In the lab, unstrained SiC (3C, F-43m) shows a smallest direct gap of 6.0 eV (298 K). HISS predicts that 36H-SiC in P3m1 (biaxially strained by +0.5% in the (0001) plane) has a computed minimum vertical band gap of 4.540 eV.

HSE06+D3(BJ) gives Pt₂TiS₅Se in P3m1 (+2% (0001) biaxial strain, out-of-plane dimension fixed) a computed minimum vertical band gap of 0.983 eV.

DFT-HSE06 predicts that AgC₂N₃ in Cmcm has a computed minimum vertical band gap of 4.550 eV.

GW (G0W0 from HSE06) predicts that LiAgCrO4 in I-4 has a computed minimum vertical band gap of 4.705 eV and a median photon energy hν for optical transitions of 8.481 eV.

HSE06+D3(BJ) gives C18H16N4O2 in P-1 a computed minimum vertical band gap of 2.410 eV and a directional harmonic mean hole mass ⟨1/mh*⟩⁻¹ of 4.431 m₀.

evGW@r2SCAN predicts that AlGaNb2O8 in Cm has a computed minimum vertical band gap of 6.630 eV.

DFT-HSE06 predicts that AlB₂N₂As in Fmm2 has a computed minimum vertical band gap of 1.896 eV.

DFT-HSE06 gives AgCNS in C2/c (biaxially strained by -0.5% in the (100) plane) a computed minimum vertical band gap of 3.812 eV.